Simulation summary

| crystal | symmetry | system | functional | remark | result |
|---|---|---|---|---|---|
| tetragonal Cs3MnH5 | I4/mcm | neutral lithium interstitial defect, 36-atom cell | r²SCAN+rVV10 | - | total magnetization of the cell 19 μ_B; largest local magnetic moment (spin contribution) 3.638 μ_B |
| monoclinic ordered Cd0.8Zn0.2S0.2Te0.2Se0.6 | C2 | - | DFT (r2SCAN) | - | ΔHf -0.72 eV atom⁻¹ |
| Sn2GeSe3 | P3m1 | (11-20) surface, 4.1 Å film | hybrid DFT (HSE06) | - | valence band maximum below the vacuum level 5.14 eV |
| orthorhombic MnFe2Ni3 | Amm2 | (010) surface plane, 3.4 Å film | BEEF-vdW | - | magnetization M 2.02 μ_B/atom |
| Cu3Au-type TiIr3 | - | lutetium on the titanium site, 1 in 8 | SG4 | - | electronic density of states near the Fermi level (within about 0.4 eV) 0.769 states/eV per atom |
| Ba3ZnN2O | P4/mmm | (110) surface, 11.5 Å film | HISS | - | valence band maximum below the vacuum level 2.97 eV |
| tetragonal Ni2MnGa | I4/mmm | (100) surface plane, 7.5 Å film | DFT (PBEsol) | - | avg. NN distance rNN 2.444 Å; film thickness measured between the outermost atomic centers 5.794 Å; minimum nearest-neighbour distance 2.368 Å |
| Au3AgCu2 | P4/mmm | - | PET-OMat-S (machine-learned potential) | - | second-order elastic constant C44 49.46 GPa; Poisson's ratio (Voigt–Reuss–Hill average) 0.402; isotropic aggregate VP 3.348 km s⁻¹; isotropic aggregate VS 1.354 km s⁻¹; ΘD (elastic) 181.7 K |
| orthorhombic copper metagermanate | Pmma | - | rVV10 | not the ground state | magnetization M 0.20 μ_B/atom |
| tetragonal BaMgAg2In | I-4m2 | (100) surface plane, 4.5 Å film | r²SCAN+SOC | doubtful | electronic density of states near the Fermi level (within about 0.2 eV) 0.454 states/eV per atom |
| monoclinic ordered PbSnSe0.5Te1.5 | Cm | - | sX-LDA | - | median optical excitation energy 1.842 eV |
| Cd7HgS4Se4 | P1 | - | DFT (PBEsol) | - | calculated maximum bandgap in the neighbourhood of the Fermi energy 0.530 eV; calculated occupied-unoccupied gap 0.530 eV |